Computed values

Crystal  Symmetry  Functional  Electron work function [eV]
VCoRuSi(100) slab  P4/nmm  r2SCAN  4.60